First-principles data

Compound; Symmetry; Case; Theory; Result
ZnCdSn3O8 (zinc cadmium tin oxide); No. 8; uniaxially strained by +1.5% along [010]; GGA-PBEsol; "strain energy per atom 2.030 meV/atom; σ (uniaxial, tension positive) 3.317 GPa"
CdSiPAs; No. 24; -; GGA-PBEsol; E_f -0.15 eV/atom
LuTi2InC (lutetium titanium indium carbide); No. 123; lattice parameters set to ScTi2InC values; HSE; calculated band-gap energy 0.00 eV
double perovskite Ba2ScNbO6; No. 225; -; LDA; calculated band-gap energy 2.65 eV